Compound & Space group & Case & Method & Result \\
\hline
B2 Co3 Gd1 & P6/mmm & 155Gd Mössbauer effect & r2SCAN meta-GGA & gadolinium isomer shift δ_IS (rel. to source in SmPd₃ matrix) 0.23 mm/s; eQV_zz(Gd) 17.12 mm/s; gadolinium electric field gradient (V_zz) 38.9 ×10²¹ V/m²; Gd-site field-gradient asymmetry parameter 0.00 \\
Br2 Gd1 P1 Y1 & P3m1 & 155Gd Mössbauer effect & r2SCAN+rVV10 & gadolinium isomer shift δ_IS (rel. to source in SmPd₃ matrix) 0.58 mm/s; eQV_zz(Gd) 0.09 mm/s; gadolinium electric field gradient (V_zz) 0.20 ×10²¹ V/m²; Gd-site field-gradient asymmetry parameter 0.62 \\
perovskite-type GdRh₃B & - & 155Gd Mössbauer effect & r2SCAN meta-GGA & gadolinium isomer shift δ_IS (rel. to source in SmPd₃ matrix) 0.12 mm/s; eQV_zz(Gd) 0.00 mm/s \\
Co1 Gd1 O6 Te1 & P3̄1c & 155Gd Mössbauer effect & r2SCAN meta-GGA & gadolinium isomer shift δ_IS (rel. to source in SmPd₃ matrix) 0.54 mm/s; eQV_zz(Gd) -5.85 mm/s; gadolinium electric field gradient (V_zz) -13.3 ×10²¹ V/m²; Gd-site field-gradient asymmetry parameter 0.00 \\
Bi1 Ca1 Gd1 O6 Ra1 & C2/c & 155Gd Mössbauer effect & r2SCAN meta-GGA & gadolinium isomer shift δ_IS (rel. to source in SmPd₃ matrix) 0.47 mm/s; eQV_zz(Gd) -4.41 mm/s; gadolinium electric field gradient (V_zz) -10.0 ×10²¹ V/m²; Gd-site field-gradient asymmetry parameter 0.19 \\
Gd2Co3Si5 & Ibam & 155Gd Mössbauer spectrum & r2SCAN meta-GGA & gadolinium isomer shift δ_IS (rel. to source in SmPd₃ matrix) 0.52 mm/s; eQV_zz(Gd) 1.54 mm/s; gadolinium electric field gradient (V_zz) 3.51 ×10²¹ V/m²; Gd-site field-gradient asymmetry parameter 0.12 \\
Gd1 Lu1 O3 & Pnma & 155Gd Mössbauer effect & r2SCAN meta-GGA & gadolinium isomer shift δ_IS (rel. to source in SmPd₃ matrix) 0.52 mm/s; eQV_zz(Gd) -9.38 mm/s; gadolinium electric field gradient (V_zz) -21.3 ×10²¹ V/m²; Gd-site field-gradient asymmetry parameter 0.72 \\
Gd3AgSiS7 & P63 & 155Gd Mössbauer spectrum & r2SCAN meta-GGA & gadolinium isomer shift δ_IS (rel. to source in SmPd₃ matrix) 0.62 mm/s; eQV_zz(Gd) -4.25 mm/s; gadolinium electric field gradient (V_zz) -9.66 ×10²¹ V/m²; Gd-site field-gradient asymmetry parameter 0.61 \\
Gd1 O24 Y15 & C2 & 155Gd Mössbauer effect & r2SCAN meta-GGA & gadolinium isomer shift δ_IS (rel. to source in SmPd₃ matrix) 0.48 mm/s; eQV_zz(Gd) -6.25 mm/s; gadolinium electric field gradient (V_zz) -14.2 ×10²¹ V/m²; Gd-site field-gradient asymmetry parameter 0.48 \\
SrGd2PdO5 & P4/mbm & 155Gd Mössbauer spectrum & r2SCAN meta-GGA & gadolinium isomer shift δ_IS (rel. to source in SmPd₃ matrix) 0.53 mm/s; eQV_zz(Gd) 3.67 mm/s; gadolinium electric field gradient (V_zz) 8.34 ×10²¹ V/m²; Gd-site field-gradient asymmetry parameter 0.60 \\
GdPuO4 & I41/amd & 155Gd Mössbauer spectrum & r2SCAN meta-GGA & gadolinium isomer shift δ_IS (rel. to source in SmPd₃ matrix) 0.53 mm/s; eQV_zz(Gd) 1.72 mm/s; gadolinium electric field gradient (V_zz) 3.91 ×10²¹ V/m²; Gd-site field-gradient asymmetry parameter 0.00 \\
Al20 Cr2 Gd1 & Fd3̄m & 155Gd Mössbauer effect & r2SCAN meta-GGA & gadolinium isomer shift δ_IS (rel. to source in SmPd₃ matrix) 0.55 mm/s; eQV_zz(Gd) 0.00 mm/s \\
Cl6 Fr2 Gd1 K1 & Fm3̄m & 155Gd Mössbauer effect & r2SCAN+rVV10 & gadolinium isomer shift δ_IS (rel. to source in SmPd₃ matrix) 0.50 mm/s; eQV_zz(Gd) 0.00 mm/s \\
Gd2IrPb & P4/mmm & 155Gd Mössbauer spectrum & r2SCAN meta-GGA & gadolinium isomer shift δ_IS (rel. to source in SmPd₃ matrix) 0.23 mm/s; eQV_zz(Gd) -1.03 mm/s; gadolinium electric field gradient (V_zz) -2.35 ×10²¹ V/m²; Gd-site field-gradient asymmetry parameter 0.00 \\
K3GdV2O8 & P21/m & 155Gd Mössbauer spectrum & r2SCAN meta-GGA & gadolinium isomer shift δ_IS (rel. to source in SmPd₃ matrix) 0.58 mm/s; eQV_zz(Gd) -7.90 mm/s; gadolinium electric field gradient (V_zz) -17.9 ×10²¹ V/m²; Gd-site field-gradient asymmetry parameter 0.15 \\
B4 Co4 Gd1 & P4₂/nmc & 155Gd Mössbauer effect & r2SCAN meta-GGA & gadolinium isomer shift δ_IS (rel. to source in SmPd₃ matrix) 0.44 mm/s; eQV_zz(Gd) -2.63 mm/s; gadolinium electric field gradient (V_zz) -5.97 ×10²¹ V/m²; Gd-site field-gradient asymmetry parameter 0.00 \\